[HSE] tetragonal MnAl₃ in P4₂/mnm, #136, (1 0 0) surface plane, film thickness 12.4 Å: net moment = 0.6 μB/atom
[HSE] TiVC2, (11-20) film, about 7 Å thick (on the ordered crystal's own axes): net moment = 0.2 μB/atom
[r2SCAN+rVV10] Zr3VS8 in R-3m, sheet, 1 layer: net moment = 0.1 μB/atom
[r2SCAN+rVV10] cubic LiTiFePt in F4̄3m, #216, (1 1 0) surface plane, film thickness 4.2 Å (remark: doubtful): net moment = 0.3 μB/atom
[GGA-PBEsol] monoclinic Y₂HoCs₃Se₆ in C2/m, #12: net moment = 0.3 μB/atom
[GGA-PBEsol] tetragonal LuFe₄Ge₂ in P4₂/mnm, #136, (1 0 0) surface plane, film thickness 3.5 Å: net moment = 1.0 μB/atom
[optB88-vdW] MnFePt6Ni in Fmm2: net moment = 1.0 μB/atom
[GGA-PBEsol] β-BiFeO₃, (1 0 0) surface plane, film thickness 8.3 Å (remark: not the ground state): net moment = 0.7 μB/atom
[GGA-PBEsol] orthorhombic SmAsTe in Pnma, #62, (0 1 0) surface plane, film thickness 8.1 Å: net moment = 1.8 μB/atom
[GGA-PBEsol] orthorhombic Ti₅TaCo₆ in Cmmm, #65: net moment = 0.4 μB/atom
[HISS] MgLa2MnO6 in R-3, (11-20) surface, 8.2 Å film: net moment = 0.3 μB/atom
[HSE] tetragonal Fe₄Pd₅ in I4/mmm, #139, (1 1 0) surface plane, film thickness 11.3 Å (remark: doubtful: the cells may be in different spin or electronic states, so their differences needn't come from the stated change): net moment = 1.7 μB/atom